Computed values

LAK on r²SCAN geometries predicts that an O atom (bonded to 2 Ga and 1 Zn; 2.78 Å from the defect) at an O vacancy (charge +2; the missing O was bonded to 2 Ga and 1 Zn; nearest metals Zn at 2.1 Å, Ga at 2.4 Å, Ga at 2.6 Å, Ga at 2.9 Å and Ga at 3.2 Å) in non-crystalline Ga-Zn oxide of metal composition Ga:Zn = 5:1 (remark: such values missed their lab check; a learned potential made the glass) has a nuclear quadrupole coupling constant C_Q of ¹⁷O of 6.26 MHz.
TASK gives a V_As defect in the vicinity of the interface between Al₂O₃ and the In-terminated (001) surface of InAs (depth 2.0 Å in InAs from interface 1, upper cation-terminated InAs(001)/Al₂O₃ interface) (remark: one site in one model; one charge is only metastable; a nearby site is lower; a lower state of another sort isn't counted; includes a wider rearrangement of the stack; the defect moves or rebonds away from this site; the same calculation in HSE06 missed its lab check) a (+2/+1) charge transition level above the VBM of InAs of -0.10 eV, a (+1/0) charge transition level above the VBM of InAs of 1.06 eV and a (+1/-1) charge transition level above the VBM of InAs of 0.91 eV.
(RPA+rSE)@PBEsol//r²SCAN+rVV10 gives the reaction Br(surface) + HF(g) → F(surface) + HBr(g) on Br-terminated Si(100)-(2×1), one Br per dimer atom, after substituting F for 1.7 Br per nm² (1.18 nm^2 surface supercell) (remark: r2SCAN+rVV10 missed its lab check on metals) an integral reaction energy at this coverage, averaged from zero coverage of -0.21 eV.
RPBE gives the Σ9 (221)[1-10] symmetric tilt grain boundary in fcc Cu (pulled along its normal at 0 K with the lateral lattice held, 40-site bicrystal 2.5 Å across at its narrowest with boundaries 12 Å apart, 450 eV cutoff, strain counted from the clean bicrystal's length, tension positive) (remark: a rearranged structure's, as it has already given way in part) a normal stress σ at a strain of 12% of 9.1 GPa, a normal stress σ at a strain of 15% of 9.9 GPa and a normal stress σ at a strain of 18% of 11.4 GPa.
HSE06 on r²SCAN geometries predicts that bulk InP (F-43m) in which Sb substitutes for 6.25% of the P (N_Sb = 1.2×10²¹ cm⁻³) (non-SOC calculation, ordered array of charge-neutral dopants, undoped r2SCAN+rVV10 cell parameters) (remark: this method missed its lab check) has a calculated bandgap shift upon doping, measured between the host-like band edges of -0.057 eV.
r²SCAN gives an H atom (neighbours Zn at 1.59 Å (which has 2 O), Zn at 1.94 Å (2 O); nearest O at 2.79 and 2.85 Å) at an O vacancy holding one H (charge -1; as H on metal; the missing O was bonded to 1 Ga and 2 Zn; nearest metals Zn at 1.2 Å, Zn at 1.8 Å, Ga at 1.9 Å, Zn at 3.3 Å and Ga at 3.8 Å) in amorphous InGaZnO4 of low density (5.53 g/cm³) (remark: such values missed their lab check, which had only other elements; a learned potential made the glass; it may ionize in a larger cell; metals trap two of the electrons, and in HSE06 such forms are almost never as stable as charge +1) a quadrupolar coupling C_Q(²H) of 0.051 MHz and an electric field gradient asymmetry parameter of 0.44.
r²SCAN+rVV10 gives Co on Cd's site in Mg3CdTe4 in P-43m (an ordered alloy) a number of unpaired electrons (q = +1) of 4, a number of unpaired electrons (q = 0) of 3, a number of unpaired electrons (q = -1) of 2, a Co local moment for q = +1 (PAW sphere) of 2.52 μB, a Co local moment for q = 0 (PAW sphere) of 2.42 μB and a Co local moment for q = -1 (PAW sphere) of 1.87 μB.
r²SCAN+rVV10 predicts that Mg_3 on clean NiAl(110) (lowest-energy flat-lying configuration) has a shortest Mg-Mg distance in the cluster of 3.05 Å, a closest contact with a surface Ni atom of 2.52 Å, a net Bader charge of the cluster of 2.86 e, a total Hirshfeld spin moment of the cluster of 0.0 μB and an adhesion energy from a single-point free-cluster reference at the supported geometry (positive if bound) of 5.49 eV.
HSE06 (partly with r²SCAN force constants) + T-matrix predicts that Li on Ga's site in wurtzite GaN in P63mc (charge -2) (remark: not checked against measurements; the defect's scattering is probably a little low; a charged defect's resonance can depend on the cell's size) has a first (lowest) phonon-scattering resonance frequency, from phase shifts, whether sharp or broad of 7.8 THz.
r²SCAN predicts that the (011) surface plane of titanium disilicide (TiSi₂) in Cmcm, No. 63 (C49 structure, axes a < c < b, 15.5 Å slab, relaxed in the 1×1 cell, a corrugated cut whose sides interlock by 0.40 Å, with Si outermost on both sides) has a vacuum work function of 4.63 eV. Experimentally, TiSi2 (Fddd) has a work function of 3.95 eV.
rev-vdW-DF2 predicts that Al(CH₃)₃* → Al(CH₃)₂* + CH₃* on Rh(111) precovered with 6.0 Cl atoms/nm² (cell cross-section 1.01 nm^2) (remark: this method missed its lab check on clean surfaces' barriers; the layer rearranges into a higher form than its reference, and a lower one may exist; any barrier to entering the layer is left out) has a TS energy vs. gas-phase reactant of -1.49 eV.
PBEsol on r²SCAN geometries predicts that P interstitial in a-Ni₅₀Zr₅₀ (largest interstitial voids as initial sites, relaxed, arithmetic mean over sites) (remark: the same calculation in r2SCAN missed its lab check; a learned potential made the glass; single hops understate the barrier to diffusion) has a lowest hopping barrier (single jump) of 0.91 eV.